First-principles data

chalcopyrite MgSnAs$_2$ (I-42d) was studied in G0W0 from r2SCAN, with spin-orbit coupling where it matters, averaged at 300 K, over all directions, where its average electron effective mass m$_e$* from G0W0 equals 0.101 m_0.
monoclinic strontium metaniobate (P2$_1$/c) was studied in G0W0 from r2SCAN, with spin-orbit coupling where it matters, averaged at 300 K, over all directions, where its average electron effective mass m$_e$* from G0W0 equals 1.68 m_0.
monoclinic Ag$_2$CdSiSe$_2$S$_2$ (C2) was studied in G0W0 from r2SCAN, with spin-orbit coupling where it matters, averaged at 300 K, over all directions, where its average electron effective mass m$_e$* from G0W0 equals 0.187 m_0.
Within G0W0 from r2SCAN, with spin-orbit coupling where it matters, averaged at 300 K, over all directions, CdAu2GeS4 (Pna21) is found to have an average electron effective mass m$_e$* from G0W0 of 0.657 m_0.
tetragonal GeSi$_3$ (P-4m2) was studied in G0W0 from r2SCAN, with spin-orbit coupling where it matters, averaged at 300 K, over all directions, where its average electron effective mass m$_e$* from G0W0 equals 0.38 m_0.
orthorhombic Au$_2$SnO$_3$ (gold tin oxide) (P2$_1$2$_1$2$_1$) was studied in G0W0 from r2SCAN, with spin-orbit coupling where it matters, averaged at 300 K, over all directions, where its average electron effective mass m$_e$* from G0W0 equals 0.703 m_0.
tetragonal Cd$_2$SnSiP$_4$ (I-4) was studied in G0W0 from r2SCAN, with spin-orbit coupling where it matters, averaged at 300 K, over all directions, where its average electron effective mass m$_e$* from G0W0 equals 0.159 m_0.
Within G0W0 from r2SCAN, with spin-orbit coupling where it matters, averaged at 300 K, over all directions, orthorhombic Au$_2$GeO$_3$ (P2$_1$2$_1$2$_1$) is found to have an average electron effective mass m$_e$* from G0W0 of 1.17 m_0.
fergusonite lutetium orthoniobate was studied in G0W0 from r2SCAN, with spin-orbit coupling where it matters, averaged at 300 K, over all directions, where its average electron effective mass m$_e$* from G0W0 equals 2.03 m_0.
Within G0W0 from r2SCAN, with spin-orbit coupling where it matters, averaged at 300 K, over all directions, tetragonal Ag$_2$AlBSe$_4$ (I-4) is found to have an average electron effective mass m$_e$* from G0W0 of 0.164 m_0.
B-diniobium pentoxide was studied in G0W0 from r2SCAN, with spin-orbit coupling where it matters, averaged at 300 K, over all directions, where its average electron effective mass m$_e$* from G0W0 equals 1.25 m_0.
Within G0W0 from r2SCAN, with spin-orbit coupling where it matters, averaged at 300 K, over all directions, litharge (plumbous oxide) is found to have an average electron effective mass m$_e$* from G0W0 of 0.38 m_0.
wolframite-type scandium orthotantalate was studied in G0W0 from r2SCAN, with spin-orbit coupling where it matters, averaged at 300 K, over all directions, where its average electron effective mass m$_e$* from G0W0 equals 2.28 m_0.
SrNb2O4 (Pbcm) was studied in G0W0 from r2SCAN, with spin-orbit coupling where it matters, averaged at 300 K, over all directions, where its average electron effective mass m$_e$* from G0W0 equals 0.807 m_0.
Ag2ZnSiTe4 (I-4) was studied in G0W0 from r2SCAN, with spin-orbit coupling where it matters, averaged at 300 K, over all directions, where its average electron effective mass m$_e$* from G0W0 equals 0.132 m_0.
orthorhombic InSbSe$_3$ (Pnma) was studied in G0W0 from r2SCAN, with spin-orbit coupling where it matters, averaged at 300 K, over all directions, where its average electron effective mass m$_e$* from G0W0 equals 0.384 m_0.